First-principles data

compound & symmetry & functional & result \\
\hline
Rb2NaSc3F12 & R-3m & r2SCAN meta-GGA & shortest Sc–F bond length 1.97 Å; shortest Na–F bond length 2.33 Å; shortest Rb–F bond length 2.87 Å \\
LiNpVO6 & P-1 & r2SCAN meta-GGA & shortest V–O bond length 1.68 Å; shortest Np–O bond length 1.78 Å; shortest Li–O bond length 2.04 Å \\